With rev-vdW-DF2, we obtain for atomic O adsorbed on Ru(0001) precovered with 1.3 chd per nm² (1.59 nm² cell, chd: 1,3-cyclohexadiene) (remark: the search may have missed a lower arrangement of the layer) a minimum adsorbate–surface O–Ru distance of 2.00 Å.